* Pd15Sn4Bi in No. 123: DFT-r2SCAN Pd 4d contribution to N(EF) in states per eV per Pd atom 0.13, Sn 5s contribution to N(EF) in states per eV per Sn atom 0.021, Sn 5p contribution to N(EF) in states per eV per Sn atom 0.17, Bi 6s contribution to N(EF) in states per eV per Bi atom 0.053, Bi 6p contribution to N(EF) in states per eV per Bi atom 0.43
* Pd4Pt2Au3 in No. 12: DFT-r2SCAN Pd 4d contribution to N(EF) in states per eV per Pd atom 1.12, Pt 5d contribution to N(EF) in states per eV per Pt atom 1.48, Au 5d contribution to N(EF) in states per eV per Au atom 0.28
* DyRhSn in P-62m: DFT-r2SCAN Dy 5d contribution to N(EF) in states per eV per Dy atom 0.56, Rh 4d contribution to N(EF) in states per eV per Rh atom 0.49, Sn 5s contribution to N(EF) in states per eV per Sn atom 0.014, Sn 5p contribution to N(EF) in states per eV per Sn atom 0.57
* CaRu2C2 in No. 139: DFT-r2SCAN Ca 3d contribution to N(EF) in states per eV per Ca atom 0.18, Ru 4d contribution to N(EF) in states per eV per Ru atom 0.44, C 2p contribution to N(EF) in states per eV per C atom 0.25
* Co5Ge7 in No. 107: DFT-r2SCAN Co 3d contribution to N(EF) in states per eV per Co atom 0.48, Ge 4s contribution to N(EF) in states per eV per Ge atom 0.032, Ge 4p contribution to N(EF) in states per eV per Ge atom 0.11
* La2PdPt3Ge4 in P-4m2: DFT-r2SCAN La 5d contribution to N(EF) in states per eV per La atom 0.68, La 4f contribution to N(EF) in states per eV per La atom 0.097, Pd 4d contribution to N(EF) in states per eV per Pd atom 0.36, Pt 5d contribution to N(EF) in states per eV per Pt atom 0.33, Ge 4s contribution to N(EF) in states per eV per Ge atom 0.065, Ge 4p contribution to N(EF) in states per eV per Ge atom 0.40
* Pr2InGe2 in No. 127: DFT-r2SCAN Pr 5d contribution to N(EF) in states per eV per Pr atom 0.53, In 5s contribution to N(EF) in states per eV per In atom 0.22, In 5p contribution to N(EF) in states per eV per In atom 0.21, Ge 4s contribution to N(EF) in states per eV per Ge atom 0.050, Ge 4p contribution to N(EF) in states per eV per Ge atom 0.20
* ZrTi2Ta in No. 123: DFT-r2SCAN Zr 4d contribution to N(EF) in states per eV per Zr atom 0.79, Ti 3d contribution to N(EF) in states per eV per Ti atom 0.81, Ta 5d contribution to N(EF) in states per eV per Ta atom 0.42
* Ba2Au4ZnGa3 in No. 115: DFT-r2SCAN Ba 5d contribution to N(EF) in states per eV per Ba atom 0.85, Au 5d contribution to N(EF) in states per eV per Au atom 0.11, Zn 3d contribution to N(EF) in states per eV per Zn atom 0.009, Ga 4s contribution to N(EF) in states per eV per Ga atom 0.067, Ga 4p contribution to N(EF) in states per eV per Ga atom 0.95
* LaYPt2Si2 in No. 164: DFT-r2SCAN La 5d contribution to N(EF) in states per eV per La atom 0.79, La 4f contribution to N(EF) in states per eV per La atom 0.097, Y 4d contribution to N(EF) in states per eV per Y atom 0.60, Pt 5d contribution to N(EF) in states per eV per Pt atom 0.40, Si 3p contribution to N(EF) in states per eV per Si atom 0.76
* Fe2NiAl in P4/mmm: DFT-r2SCAN Fe 3d contribution to N(EF) in states per eV per Fe atom 0.80, Ni 3d contribution to N(EF) in states per eV per Ni atom 0.74, Al 3p contribution to N(EF) in states per eV per Al atom 0.28
* CaYPdAu in No. 38: DFT-r2SCAN Ca 3d contribution to N(EF) in states per eV per Ca atom 0.40, Y 4d contribution to N(EF) in states per eV per Y atom 0.99, Pd 4d contribution to N(EF) in states per eV per Pd atom 0.11, Au 5d contribution to N(EF) in states per eV per Au atom 0.045